{"compound": "LiGdCl4", "space_group": "I41/a", "method": "r2SCAN meta-GGA", "one-dimensional rms displacement of Li atoms at 0 K [Å]": 0.097, "one-dimensional rms displacement of Gd atoms at 0 K [Å]": 0.038, "one-dimensional rms displacement of Cl atoms at 0 K [Å]": 0.061}
{"compound": "InTe", "space_group": "P-6m2, #187", "method": "r²SCAN+rVV10", "one-dimensional rms displacement of In atoms at 0 K [Å]": 0.046, "one-dimensional rms displacement of Te atoms at 0 K [Å]": 0.044}
{"compound": "Na5Y4Si4O16F", "space_group": "I-4, #82", "method": "r2SCAN meta-GGA", "one-dimensional rms displacement of Na atoms at 0 K [Å]": 0.070, "one-dimensional rms displacement of Y atoms at 0 K [Å]": 0.035, "one-dimensional rms displacement of Si atoms at 0 K [Å]": 0.040, "one-dimensional rms displacement of O atoms at 0 K [Å]": 0.058, "one-dimensional rms displacement of F atoms at 0 K [Å]": 0.063}
{"compound": "CaH2P2O7", "space_group": "C2/c, #15", "method": "r2SCAN meta-GGA", "one-dimensional rms displacement of Ca atoms at 0 K [Å]": 0.049, "one-dimensional rms displacement of H atoms at 0 K [Å]": 0.124, "one-dimensional rms displacement of P atoms at 0 K [Å]": 0.045, "one-dimensional rms displacement of O atoms at 0 K [Å]": 0.065}
{"compound": "Bi8Te3", "space_group": "R-3m, #166", "method": "r²SCAN+rVV10", "one-dimensional rms displacement of Bi atoms at 0 K [Å]": 0.038, "one-dimensional rms displacement of Te atoms at 0 K [Å]": 0.041}
{"compound": "rhombohedral perovskite LaGaO3", "method": "r2SCAN meta-GGA", "one-dimensional rms displacement of La atoms at 0 K [Å]": 0.034, "one-dimensional rms displacement of Ga atoms at 0 K [Å]": 0.034, "one-dimensional rms displacement of O atoms at 0 K [Å]": 0.059}
{"compound": "Fe14O15", "space_group": "P-1, #2", "method": "r²SCAN+U", "one-dimensional rms displacement of Fe atoms at 0 K [Å]": 0.042, "one-dimensional rms displacement of O atoms at 0 K [Å]": 0.055}
{"compound": "AgCu2PS4", "space_group": "Pmn21", "method": "r2SCAN meta-GGA", "one-dimensional rms displacement of Ag atoms at 0 K [Å]": 0.053, "one-dimensional rms displacement of Cu atoms at 0 K [Å]": 0.054, "one-dimensional rms displacement of P atoms at 0 K [Å]": 0.046, "one-dimensional rms displacement of S atoms at 0 K [Å]": 0.051}
{"compound": "TiFe4Si3", "space_group": "P4/mmm", "method": "r2SCAN meta-GGA", "one-dimensional rms displacement of Ti atoms at 0 K [Å]": 0.035, "one-dimensional rms displacement of Fe atoms at 0 K [Å]": 0.034, "one-dimensional rms displacement of Si atoms at 0 K [Å]": 0.043}
{"compound": "Pu(SeO3)2", "space_group": "P21/c", "method": "r2SCAN meta-GGA", "one-dimensional rms displacement of Pu atoms at 0 K [Å]": 0.029, "one-dimensional rms displacement of Se atoms at 0 K [Å]": 0.038, "one-dimensional rms displacement of O atoms at 0 K [Å]": 0.064}
{"compound": "double perovskite NaLa2OsO6", "method": "r2SCAN meta-GGA", "one-dimensional rms displacement of Na atoms at 0 K [Å]": 0.056, "one-dimensional rms displacement of La atoms at 0 K [Å]": 0.034, "one-dimensional rms displacement of Os atoms at 0 K [Å]": 0.027, "one-dimensional rms displacement of O atoms at 0 K [Å]": 0.058}
{"compound": "Ge2ON2", "space_group": "Cmc21", "method": "r2SCAN meta-GGA", "one-dimensional rms displacement of Ge atoms at 0 K [Å]": 0.034, "one-dimensional rms displacement of O atoms at 0 K [Å]": 0.060, "one-dimensional rms displacement of N atoms at 0 K [Å]": 0.053}